DFT-PBEsol predicts that Sc$_\text{Zr}$ (site 2 of 3) in triclinic HfZr$_{5}$N$_{6}$ (P-1, triclinic) (1 in 10) has a DOS within ~0.4 eV of E$_{F}$ of 0.302 states/eV per atom. r²SCAN+D4 predicts that a two-dimensional (2D) nanosheet of monoclinic SO$_{6}$I$_{2}$ (C2/c, monoclinic) (2 layers) has an electron affinity (EA) of 5.32 eV. DFT-r2SCAN predicts that O substituting for N (site 2 of 2) in MoN (P31c) (1 in 16) has a DOS within ~0.4 eV of E$_{F}$ of 0.337 states/eV per atom. PET-OMat-S (machine-learned potential) gives TiMnZnPb (Pmm2) a Voigt–Reuss–Hill shear modulus of 25.82 GPa, a modulus of elasticity (Hill average) of 68.73 GPa, a Hill-averaged Poisson ratio of 0.331, a v$_{L}$ (polycrystal) of 3.425 km s⁻¹, an aggregate shear-wave velocity V$_{S}$ of 1.721 km s⁻¹ and a Θ$_{D}$ (elastic) of 219.8 K. r²SCAN+D3(BJ)-ATM gives Sb$_\text{Pt}$ in tetragonal dipotassium tetrachloroplatinate (P4/mmm, tetragonal) (1 in 4) a net spin magnetic moment per cell of 1 Bohr magnetons and a maximum spin magnetic moment on a single atom of 0.285 Bohr magnetons. DFT-PBE gives O$_\text{i}$ (q = 0) in rhombohedral InCu$_{3}$O$_{2}$ (R-3m, rhombohedral) (24-atom cell) a max. displacement of host atoms of 0.986 Å. PBE+D3(BJ) predicts that a two-dimensional (2D) nanosheet of rhombohedral triniobium octabromide (R-3m, rhombohedral) (2 layers) has a VBM depth below vacuum of 4.49 eV. PW91 gives the (100) surface of TaW (Cmmm) (8.0 Å film) (remark: doubtful: it includes the strain energy of another functional's geometry) a surface formation energy of 3.35 J/m^2. B3LYP predicts that Br$_\text{S}$ (next to 2 Si) in tetragonal SnSiS$_{4}$ (P-4m2, tetragonal) (1 in 16) (remark: doubtful) has a computed widest gap in the density of states around E$_{F}$ of 1.568 eV, a net spin magnetic moment per cell of 0.250 Bohr magnetons and a maximum spin magnetic moment on a single atom of 0.025 Bohr magnetons. DFT-PBE gives the monoclinic HfTi$_{2}$ (0 1 0) surface (C2/m, monoclinic) (9.2 Å film) an electron work function of 3.26 eV. DFT-PBE predicts that the (0001) surface of EuCd2As2 (P-3m1) (21.8 Å film) has a net spin moment of 1.39 μB per atom. DFT (LDA) gives a sheet of CaHBr (P4/nmm) (3 layers) a VBM depth below vacuum of 6.81 eV.